Simulation summary

Q: What does PBEsol give for the band of the bend of OH bonded to Si (mixed with the Si-O stretch of OH bonded to Si; motion of the slab's own bonds; the 2nd highest in wavenumber of 3 such; one mode per cell) at the reacting site before the step Hf-O-H* + HfCl4 → Hf-O-HfCl3* + HCl (earlier: HfCl4 binds at O-H and loses Cl as HCl, then H2O replaces the grafted group's Cl with OH, releasing HCl (three times)) on OH-terminated α-cristobalite SiO2(101) with 4.9 single Si-OH groups per nm² (supercell cross-section 1.6 nm²) (remark: such values missed their lab check in r2SCAN+rVV10)?
A: The harmonic wavenumber is 991 cm-1.